crystal  space group  method  remark  result
AlSe  P-6m2, No. 187  r²SCAN+rVV10  -  pressure derivative of the band gap -167 meV/GPa; calculated slope of E_g versus the natural logarithm of volume 4.29 eV; calculated direct band gap deformation potential ∂E_g,dir/∂ln V 0.15 eV; bulk modulus of elasticity 25.7 GPa
C15H11NS  Cmc21  r²SCAN+rVV10  -  pressure derivative of the band gap -181 meV/GPa; calculated slope of E_g versus the natural logarithm of volume 2.10 eV; calculated direct band gap deformation potential ∂E_g,dir/∂ln V 2.10 eV; bulk modulus of elasticity 11.6 GPa
Co3O6Tl  C2/m, No. 12  r²SCAN+U  -  pressure derivative of the band gap 30.0 meV/GPa; calculated slope of E_g versus the natural logarithm of volume -4.09 eV; calculated direct band gap deformation potential ∂E_g,dir/∂ln V -3.58 eV; bulk modulus of elasticity 136 GPa
Cd3Mg2Se5  I-4m2, No. 119  r²SCAN+rVV10  -  pressure derivative of the band gap 55.4 meV/GPa; calculated slope of E_g versus the natural logarithm of volume -2.91 eV; calculated direct band gap deformation potential ∂E_g,dir/∂ln V -2.91 eV; bulk modulus of elasticity 52.6 GPa
C11H14BrNO3S  P-1  r²SCAN+rVV10  -  pressure derivative of the band gap -78.3 meV/GPa; calculated slope of E_g versus the natural logarithm of volume 0.86 eV; calculated direct band gap deformation potential ∂E_g,dir/∂ln V 0.61 eV; bulk modulus of elasticity 11.0 GPa
Ba2BiSbO6  C2/m  r2SCAN  -  pressure derivative of the band gap 18.1 meV/GPa; calculated slope of E_g versus the natural logarithm of volume -2.40 eV; calculated direct band gap deformation potential ∂E_g,dir/∂ln V -3.78 eV; bulk modulus of elasticity 132 GPa
La3NiS7Si  P1, No. 1  r2SCAN  -  pressure derivative of the band gap -12.5 meV/GPa; calculated slope of E_g versus the natural logarithm of volume 0.82 eV; calculated direct band gap deformation potential ∂E_g,dir/∂ln V 0.66 eV; fractional change in magnetic moment per fractional change in volume 0.40; bulk modulus of elasticity 65.8 GPa
BaYAgTe2Se  C2/m  r²SCAN+rVV10  -  pressure derivative of the band gap -42.2 meV/GPa; calculated slope of E_g versus the natural logarithm of volume 1.75 eV; calculated direct band gap deformation potential ∂E_g,dir/∂ln V 0.45 eV; bulk modulus of elasticity 41.5 GPa
O14P4Pd3Tl2  Imma, No. 74  r2SCAN  -  pressure derivative of the band gap 7.6 meV/GPa; calculated slope of E_g versus the natural logarithm of volume -0.16 eV; calculated direct band gap deformation potential ∂E_g,dir/∂ln V -0.63 eV; bulk modulus of elasticity 21.1 GPa
Ba3GaN3  P63/m, No. 176  r2SCAN  -  pressure derivative of the band gap 5.0 meV/GPa; calculated slope of E_g versus the natural logarithm of volume -0.22 eV; calculated direct band gap deformation potential ∂E_g,dir/∂ln V -0.44 eV; bulk modulus of elasticity 43.2 GPa
H4Li2NNaO8S2  C2, No. 5  r2SCAN  -  pressure derivative of the band gap 143 meV/GPa; calculated slope of E_g versus the natural logarithm of volume -5.02 eV; calculated direct band gap deformation potential ∂E_g,dir/∂ln V -4.61 eV; bulk modulus of elasticity 35.0 GPa
AgSbSe2  C2/c, No. 15  r²SCAN+rVV10  -  pressure derivative of the band gap -297 meV/GPa; calculated slope of E_g versus the natural logarithm of volume 7.91 eV; bulk modulus of elasticity 26.6 GPa
BrLuO  P4/nmm, No. 129  r²SCAN+rVV10  -  pressure derivative of the band gap -90.5 meV/GPa; calculated slope of E_g versus the natural logarithm of volume 2.69 eV; calculated direct band gap deformation potential ∂E_g,dir/∂ln V 2.69 eV; bulk modulus of elasticity 29.7 GPa
Cu2Se5Sr2Zr  C2/m, No. 12  r2SCAN  -  pressure derivative of the band gap -40.7 meV/GPa; calculated slope of E_g versus the natural logarithm of volume 2.09 eV; calculated direct band gap deformation potential ∂E_g,dir/∂ln V 1.50 eV; bulk modulus of elasticity 51.3 GPa
Ca5BiP2  I4/mcm  r²SCAN+rVV10  -  pressure derivative of the band gap 40.8 meV/GPa; calculated slope of E_g versus the natural logarithm of volume -1.79 eV; calculated direct band gap deformation potential ∂E_g,dir/∂ln V -0.26 eV; fractional change in magnetic moment per fractional change in volume 0.00; bulk modulus of elasticity 43.8 GPa
C2ClCsN2Ni  I4/mmm, No. 139  r2SCAN  -  pressure derivative of the band gap -141 meV/GPa; calculated slope of E_g versus the natural logarithm of volume 3.63 eV; calculated direct band gap deformation potential ∂E_g,dir/∂ln V 2.97 eV; fractional change in magnetic moment per fractional change in volume 0.04; bulk modulus of elasticity 25.7 GPa
Cu2InAlSe2S2  C2  r2SCAN  -  pressure derivative of the band gap 57.1 meV/GPa; calculated slope of E_g versus the natural logarithm of volume -4.15 eV; calculated direct band gap deformation potential ∂E_g,dir/∂ln V -4.15 eV; bulk modulus of elasticity 72.8 GPa
DyMn2O5  Pbam, No. 55  r²SCAN+U  4f levels left out; 4f moments left out  pressure derivative of the band gap 6.6 meV/GPa; calculated slope of E_g versus the natural logarithm of volume -1.13 eV; calculated direct band gap deformation potential ∂E_g,dir/∂ln V -1.05 eV; fractional change in magnetic moment per fractional change in volume 0.29; bulk modulus of elasticity 172 GPa
Nb4O5  P42/nmc, No. 137  r2SCAN  -  pressure derivative of the band gap -6.6 meV/GPa; calculated slope of E_g versus the natural logarithm of volume 1.64 eV; calculated direct band gap deformation potential ∂E_g,dir/∂ln V 0.01 eV; fractional change in magnetic moment per fractional change in volume 0.96; bulk modulus of elasticity 247 GPa
C9H11Cl2NO2  C2/m  r²SCAN+rVV10  -  pressure derivative of the band gap -127 meV/GPa; calculated slope of E_g versus the natural logarithm of volume 1.39 eV; calculated direct band gap deformation potential ∂E_g,dir/∂ln V 1.15 eV; bulk modulus of elasticity 10.9 GPa
F4MgSn  P-1, No. 2  r2SCAN  -  pressure derivative of the band gap -75.7 meV/GPa; calculated slope of E_g versus the natural logarithm of volume 2.71 eV; calculated direct band gap deformation potential ∂E_g,dir/∂ln V 4.15 eV; bulk modulus of elasticity 35.8 GPa
CaNbO7Si2  C2, No. 5  r2SCAN  -  pressure derivative of the band gap -2.2 meV/GPa; calculated slope of E_g versus the natural logarithm of volume 0.33 eV; calculated direct band gap deformation potential ∂E_g,dir/∂ln V 0.07 eV; fractional change in magnetic moment per fractional change in volume 0.16; bulk modulus of elasticity 151 GPa
AgCa2Te4Y  P2/m, No. 10  r²SCAN+rVV10  -  pressure derivative of the band gap -58.0 meV/GPa; calculated slope of E_g versus the natural logarithm of volume 2.79 eV; calculated direct band gap deformation potential ∂E_g,dir/∂ln V 1.94 eV; bulk modulus of elasticity 48.2 GPa
Ca6InN5  P63/mcm, No. 193  r2SCAN  -  pressure derivative of the band gap -9.9 meV/GPa; calculated slope of E_g versus the natural logarithm of volume 0.67 eV; calculated direct band gap deformation potential ∂E_g,dir/∂ln V 0.67 eV; bulk modulus of elasticity 68.3 GPa
N7P3Sc2  P-421m, No. 113  r2SCAN  -  pressure derivative of the band gap 17.0 meV/GPa; calculated slope of E_g versus the natural logarithm of volume -3.29 eV; calculated direct band gap deformation potential ∂E_g,dir/∂ln V -5.04 eV; bulk modulus of elasticity 194 GPa
C14H13NO2  P-1, No. 2  r²SCAN+rVV10  -  pressure derivative of the band gap -198 meV/GPa; calculated slope of E_g versus the natural logarithm of volume 2.11 eV; calculated direct band gap deformation potential ∂E_g,dir/∂ln V 2.08 eV; bulk modulus of elasticity 10.7 GPa
pseudobrookite-type FeO5Ti2  -  r²SCAN+U  -  pressure derivative of the band gap -5.8 meV/GPa; calculated slope of E_g versus the natural logarithm of volume 1.07 eV; calculated direct band gap deformation potential ∂E_g,dir/∂ln V 0.71 eV; fractional change in magnetic moment per fractional change in volume 0.03; bulk modulus of elasticity 184 GPa
C6H20I4N2O2Pb  P21/c  r²SCAN+rVV10  -  pressure derivative of the band gap -115 meV/GPa; calculated slope of E_g versus the natural logarithm of volume 1.91 eV; calculated direct band gap deformation potential ∂E_g,dir/∂ln V 1.86 eV; bulk modulus of elasticity 16.6 GPa
AgS2Y  Pnma, No. 62  r2SCAN  -  pressure derivative of the band gap -43.1 meV/GPa; calculated slope of E_g versus the natural logarithm of volume 3.34 eV; calculated direct band gap deformation potential ∂E_g,dir/∂ln V 3.73 eV; bulk modulus of elasticity 77.5 GPa
C10H16Br6In2P2  Pm, No. 6  r²SCAN+rVV10  -  pressure derivative of the band gap -134 meV/GPa; calculated slope of E_g versus the natural logarithm of volume 1.24 eV; calculated direct band gap deformation potential ∂E_g,dir/∂ln V 1.62 eV; bulk modulus of elasticity 9.2 GPa
B2CrO6Sc  R-3, No. 148  r²SCAN+U  -  pressure derivative of the band gap 6.4 meV/GPa; calculated slope of E_g versus the natural logarithm of volume -1.21 eV; calculated direct band gap deformation potential ∂E_g,dir/∂ln V -1.40 eV; fractional change in magnetic moment per fractional change in volume 0.14; bulk modulus of elasticity 187 GPa
AsInO4  I41/amd, No. 141  r2SCAN  -  pressure derivative of the band gap 56.9 meV/GPa; calculated slope of E_g versus the natural logarithm of volume -8.23 eV; calculated direct band gap deformation potential ∂E_g,dir/∂ln V -8.03 eV; bulk modulus of elasticity 145 GPa